DFT results

HCOOH* dissociation into HCO* and OH* on Mo(111) was studied in RPBE//rev-vdW-DF2 (remark: not checked against measurements), where its reaction energy relative to isolated adsorbed species, without coadsorbate interactions equals -0.73 eV.